Computed values

With r²SCAN, we obtain for the (101) surface of Ru3Si (P4/mmm) a work function of 4.82 eV.

Calculations on the (010) surface of Cu4Te3S (Pmn2_1) with r²SCAN+rVV10 yield a work function of 5.46 eV.

With r²SCAN, we obtain for the (110) surface of MnCuGa (Imma) a work function of 4.40 eV.

Calculations on the (310) surface of MnFe2Ga3 (C2/m) with r²SCAN yield a work function of 4.60 eV.

With r²SCAN, we obtain for the (001) surface of Ti2S3 (C2/m) a work function of 3.83 eV.

With r²SCAN, we obtain for the (112) surface of MnFePd6 (P4/mmm) a work function of 4.79 eV.

Calculations on the (101) surface of CaGaAs (Pnma) with r²SCAN yield a work function of 3.17 eV.

Calculations on the (11-20) surface of CaCu5-type ThNi5 with r²SCAN yield a work function of 3.97 eV.